formula & space group & theory & calculated band gap E$_{g}$ [eV] \\
\hline
ordered HTa$_{0.5}$Nb$_{0.5}$O$_{3}$ & C2/c & HSE06@PBE & 5.67 \\